1. gas-phase reaction AlMe2Cl(NMe3) → AlMe2Cl + NMe3: PBE0-D3(BJ) length of the Al-N bond to the dissociating ligand before dissociation 2.062 Å, total Wiberg-Mayer bond order to the leaving ligand 0.39, compliance-based force constant of the bond that breaks 112 N/m, Bader fragment charge of the leaving ligand before dissociation 0.02 e, ΔE_elec for dissociation into unrelaxed fragments 177 kJ/mol